Computed values

PBEsol run on LaNi2GeSb (P4/nmm, tetragonal) (remark: without LO-TO splitting) finished: highest zone-center phonon frequency = 255 cm-1
PBEsol run on YHf4Ru5 (P4/mmm) (remark: without LO-TO splitting) finished: highest zone-center phonon frequency = 226 cm-1
PET-OMat-S (machine-learned potential) run on PtAg3Zn4 (P4/mmm, tetragonal) (remark: doubtful: it relaxed to a cell whose proportions differ from the given one's by over 8%; without LO-TO splitting) finished: highest zone-center phonon frequency = 184 cm-1
PET-OMat-S (machine-learned potential) run on VRh2Ga (P4/mmm) (remark: without LO-TO splitting) finished: highest zone-center phonon frequency = 274 cm-1
MACE-MPA-0 (machine-learned potential) run on Li2RuSnO6 (Pnn2) (remark: without LO-TO splitting) finished: highest zone-center phonon frequency = 639 cm-1
PET-OMat-S (machine-learned potential) run on V2Mo3Cr4 (P-3m1, trigonal) (remark: without LO-TO splitting) finished: highest zone-center phonon frequency = 281 cm-1
rVV10 run on Sb2SSe2 (R3m, rhombohedral) (remark: without LO-TO splitting) finished: highest zone-center phonon frequency = 235 cm-1
SevenNet-0 (machine-learned potential) run on Hf3Pd2In3 (P-62m) (remark: without LO-TO splitting) finished: highest zone-center phonon frequency = 154 cm-1
MACE-MPA-0 (machine-learned potential) run on Mg4Ag3 (I4/mmm, tetragonal) (remark: without LO-TO splitting) finished: highest zone-center phonon frequency = 229 cm-1
MACE-MPA-0 (machine-learned potential) run on Co2Ni7 (P-31m, trigonal) (remark: without LO-TO splitting) finished: highest zone-center phonon frequency = 254 cm-1
PET-OMat-S (machine-learned potential) run on Sr2CaGa2Ge2 (Immm, orthorhombic) (remark: without LO-TO splitting) finished: highest zone-center phonon frequency = 261 cm-1
PBEsol run on BaRuV2O8 (P-3m1, trigonal) (remark: without LO-TO splitting) finished: highest zone-center phonon frequency = 943 cm-1
PET-MAD-S 1.6 (machine-learned potential) run on TiVGe (Pnma, orthorhombic) (remark: without LO-TO splitting) finished: highest zone-center phonon frequency = 347 cm-1
SevenNet-l3i5 (machine-learned potential) run on LaMnSbO6 (P312, trigonal) (remark: without LO-TO splitting) finished: highest zone-center phonon frequency = 641 cm-1
MACE-MPA-0 (machine-learned potential) run on TiNbCN (C2/m, monoclinic) (remark: without LO-TO splitting) finished: highest zone-center phonon frequency = 641 cm-1
PET-OMat-S (machine-learned potential) run on BiAlTe3 (P2_1/m, monoclinic) (remark: without LO-TO splitting) finished: highest zone-center phonon frequency = 369 cm-1
PBEsol run on Hf3Rh2PdGaAl2 (Amm2, orthorhombic) (remark: without LO-TO splitting) finished: highest zone-center phonon frequency = 328 cm-1
PBEsol run on CoPtNi2 (I-4m2, tetragonal) (remark: without LO-TO splitting) finished: highest zone-center phonon frequency = 254 cm-1
PET-OMat-S (machine-learned potential) run on SrPd4Si4 (I4/m, tetragonal) (remark: without LO-TO splitting) finished: highest zone-center phonon frequency = 380 cm-1
PBEsol run on Ag5Te2Se (C2/c, monoclinic) (remark: without LO-TO splitting) finished: highest zone-center phonon frequency = 217 cm-1
PET-OMat-S (machine-learned potential) run on Cs2PtHgBr6 (I4/mmm, tetragonal) (remark: without LO-TO splitting) finished: highest zone-center phonon frequency = 225 cm-1
PBEsol run on Ni6In2N (Fm-3m, cubic) (remark: without LO-TO splitting) finished: highest zone-center phonon frequency = 566 cm-1
PET-MAD-S 1.6 (machine-learned potential) run on Mg2Zr2Ti (I4/mmm) (remark: without LO-TO splitting) finished: highest zone-center phonon frequency = 238 cm-1
PBEsol run on MgZrPtPd (F-43m, cubic) (remark: without LO-TO splitting) finished: highest zone-center phonon frequency = 271 cm-1